Simulation summary

| compound | symmetry | method | result |
|---|---|---|---|
| platinum tin oxide PtSnO$_{4}$ | P2/m | DFT (r2SCAN) | C$_{44}$ 104 GPa; C$_{55}$ 213 GPa; C$_{66}$ 94.9 GPa; C$_{15}$ 33.0 GPa; C$_{25}$ -4.0 GPa; C$_{35}$ 30.9 GPa |
| Ca-Mg-Zn compound Ca$_{3}$MgZn$_{3}$ | P2$_{1}$/m | DFT (r2SCAN) | absorptive part of the interband relative permittivity at 0.5 eV 108; absorptive part of the interband relative permittivity at 0.75 eV 48; absorptive part of the interband relative permittivity at 1 eV 26; absorptive part of the interband relative permittivity at 1.25 eV 19; absorptive part of the interband relative permittivity at 1.5 eV 14; absorptive part of the interband relative permittivity at 2 eV 8.1 |
| La-Ir-Ga compound LaIrGa$_{2}$ | P2$_{1}$/m | DFT (r2SCAN) | mean ε2 over 800–2500 nm (interband only, no Drude term) 37 |
| cesium potassium neptunium telluride Cs$_{3}$KNp$_{2}$Te$_{6}$ | C2/m | r2SCAN+rVV10 | electron band mass 39.00 m_0 |